Calculated properties

## SnGeSi (Imm2), -0.8% (100) biaxial strain
r2SCAN results
density of states within about 0.2 eV of the Fermi level: 0.037 states/eV per atom
energy relative to the unstrained cell: 1.700 meV/atom
mean in-plane stress, positive in tension: -1.259 GPa

## NbPI (P-6m2), +1.5% biaxial strain parallel to (0001), zero out-of-plane strain
PBE+D3(BJ) results
density of states within about 0.2 eV of the Fermi level: 1.091 states/eV per atom
energy relative to the unstrained cell: 3.039 meV/atom
mean in-plane stress, positive in tension: 1.006 GPa

## delta-AuSn (P63/mmc)
PBE results
density of states within about 0.2 eV of the Fermi level: 0.334 states/eV per atom
mean Fermi velocity: 11.31 10⁵ m/s
Drude plasma energy (mean over directions): 7.185 eV
Drude plasma energy (in the basal plane): 7.415 eV
Drude plasma energy (along c): 6.701 eV
resistivity times mean free path, ρλ (mean over directions): 11.32 10⁻¹⁶ Ω m²

## GaAl3S4 (I-42m)
AM05 results
density of states within about 0.2 eV of the Fermi level: 0.075 states/eV per atom

## GeSi2C2Sn (Imm2), at 6 GPa
PBEsol results
density of states within about 0.2 eV of the Fermi level: 0.233 states/eV per atom

## VPdGe (P4/nmm)
PBE results
density of states within about 0.2 eV of the Fermi level: 0.965 states/eV per atom

## Mn2Fe3Co3 (Pmm2), ε_[100] = +3.6%, uniaxial
r2SCAN results
density of states within about 0.2 eV of the Fermi level: 0.965 states/eV per atom
spin polarisation near the Fermi level: -49.75 %
largest spin moment on one atom: 2.981 μB

## Sr2NbTiO6 (P4/mmm), at 3 GPa
r2SCAN results
density of states within about 0.2 eV of the Fermi level: 0.208 states/eV per atom

## Sn2GeTe4Se2, sheet
r2SCAN results
density of states within about 0.2 eV of the Fermi level: 0.331 states/eV per atom

## HfZr3C4 (P4/mmm)
r2SCAN results
density of states within about 0.2 eV of the Fermi level: 0.124 states/eV per atom

## Fe2Pt2Ni3 (I4/mmm)
r2SCAN results
density of states within about 0.2 eV of the Fermi level: 0.981 states/eV per atom
spin polarisation near the Fermi level: -66.64 %
largest spin moment on one atom: 3.082 μB

## AuAgSn2 (Pmma)
PBEsol results
density of states within about 0.2 eV of the Fermi level: 0.341 states/eV per atom

## HfVCN (R3m)
PBE results
density of states within about 0.2 eV of the Fermi level: 0.467 states/eV per atom
mean Fermi velocity: 3.853 10⁵ m/s

## SiC (Cm)
GFN1-xTB (tight binding) results
density of states within about 0.2 eV of the Fermi level: 0.201 states/eV per atom

## Sr2TiTaO6 (P4/mmm)
r2SCAN results
density of states within about 0.2 eV of the Fermi level: 0.210 states/eV per atom

## alpha-Ti (P63/mmc)
MS2 results
density of states within about 0.2 eV of the Fermi level: 0.902 states/eV per atom
mean Fermi velocity: 3.163 10⁵ m/s

## rock-salt AlAs (Fm-3m)
r2SCAN results
density of states within about 0.2 eV of the Fermi level: 0.346 states/eV per atom
mean Fermi velocity: 7.540 10⁵ m/s

## Au4SbAs (P4mm)
r2SCAN results
density of states within about 0.2 eV of the Fermi level: 0.412 states/eV per atom

## NbWS4 (P-6m2), on the lattice of NbWSe4
LDA results
density of states within about 0.2 eV of the Fermi level: 0.507 states/eV per atom

## SnSiGe2 (Pmm2)
PBEsol results
remark: doubtful: the k-mesh, or the interpolation on it, may be too coarse
density of states within about 0.2 eV of the Fermi level: 0.367 states/eV per atom

## ScCd2NbO6 (P4/mmm)
PBEsol results
remark: doubtful
density of states within about 0.2 eV of the Fermi level: 0.040 states/eV per atom

## MoAl2 (I4/mmm)
PBEsol results
density of states within about 0.2 eV of the Fermi level: 0.893 states/eV per atom
mean Fermi velocity: 3.092 10⁵ m/s

## Si3Sn (Cm), on the lattice of Ga3Sn
r2SCAN results
density of states within about 0.2 eV of the Fermi level: 0.486 states/eV per atom

## Mg4PbSi (R3m), in the In4PbSi lattice
vdW-DF-cx results
density of states within about 0.2 eV of the Fermi level: 0.476 states/eV per atom

## Mg2Sc (P63/mmc), on the lattice of Mg2Y
TPSS results
density of states within about 0.2 eV of the Fermi level: 1.163 states/eV per atom

## Zr3Al (Pm-3n)
rVV10 results
density of states within about 0.2 eV of the Fermi level: 1.128 states/eV per atom

## Pb3Si2C3 (Amm2)
MS2 results
density of states within about 0.2 eV of the Fermi level: 0.406 states/eV per atom

## FeNi3 (Pm-3m), in the FePd3 lattice
optB88-vdW results
density of states within about 0.2 eV of the Fermi level: 0.953 states/eV per atom
mean Fermi velocity: 2.648 10⁵ m/s
spin polarisation near the Fermi level: -62.82 %
largest spin moment on one atom: 3.181 μB
measured: unstrained FeNi3 (Cu3Au type, Pm-3m): ordered moment 2.99 μB (for Fe, ordered state)

## HfZrSe2Te2 (P2/m), ε_[001] = -2.4%, uniaxial
r²SCAN+D3(BJ) results
density of states within about 0.2 eV of the Fermi level: 0.090 states/eV per atom
energy relative to the unstrained cell: 4.833 meV/atom
uniaxial stress, positive in tension: -2.231 GPa

## CoRuAl (F-43m)
PBEsol results
remark: doubtful
density of states within about 0.2 eV of the Fermi level: 0.704 states/eV per atom
spin polarisation near the Fermi level: -2.67 %

## TiMo3N4 (P-6m2), -0.8% uniaxial strain along [11-20]
PBEsol results
density of states within about 0.2 eV of the Fermi level: 0.437 states/eV per atom
energy relative to the unstrained cell: 1.050 meV/atom
uniaxial stress, positive in tension: -4.242 GPa

## CrNi3 (R-3m), -3.6% biaxial strain in the (0001) plane
LDA (VWN) results
density of states within about 0.2 eV of the Fermi level: 1.700 states/eV per atom
mean Fermi velocity: 2.279 10⁵ m/s
largest spin moment on one atom: 0.000 μB